tetragonal Al3 Ru2 (space group I4/mmm, no. 139), W on the Ru site; DFT-PBEsol (remark: not checked against measurements); ΔEf relative to the most stable W site (Ru-rich limit set by E_f = 0 for a native defect): 3.77 eV; ΔEf relative to the most stable W site (Al-rich limit set by E_f = 0 for a native defect): 0.13 eV; relative formation energy of W (most stable site = 0) at chemical potentials midway between the two limits: 1.95 eV
Ir(CH3NC(CH2)NCH3)(CO)2 adsorbed on Si-terminated IrSi(011) (axes b < a < c); RPBE//rev-vdW-DF2 (remark: the same calculation in rev-vdW-DF2 missed its lab check); E_form (ref. Ir(s), CH4(g), NH3(g), H2O(g), H2(g)): 8.81 eV